r²SCAN run on (21-30) C40 vanadium disilicide surface in P6222 finished: surface energy σ = 2.3 J/m2
r²SCAN run on (001) RaCu2ThS4 surface in Cm finished: surface energy σ = 0.5 J/m2
r²SCAN run on (101) Ca3YSc8O16 surface in Pm finished: surface energy σ = 1.4 J/m2
r²SCAN run on (01-12) Ti3NbO6 surface in R3 finished: surface energy σ = 1.3 J/m2
r²SCAN run on (131) ZrPt5Al surface in Cmmm finished: surface energy σ = 2.0 J/m2
r²SCAN run on LaTi6N9 in P-31m, (11-23) surface (remark: may be polar) finished: surface energy σ = 1.3 J/m2
r²SCAN run on (11-20) FeGa surface in R-3m finished: surface energy σ = 1.4 J/m2
r²SCAN run on (101) BaVO3Br surface in Pnma finished: surface energy σ = 0.2 J/m2